Calculated properties

With DFT (PBEsol), we obtain for MgZnTl2F6 [Fm-3m] a mean electronic dielectric constant ε∞ of 3.379, a direction-averaged n(0) of 1.838 and a birefringence n∥ − n⊥ relative to the optic axis of 0.000. Calculations on Al3RhIr2 [Cmmm, #65] (+2% biaxial strain parallel to (001)) with MACE-MPA-0 (machine-learned potential) yield an E_strained − E_unstrained of 11.42 meV atom⁻¹ and an average in-plane stress (tensile positive) of 6.666 GPa.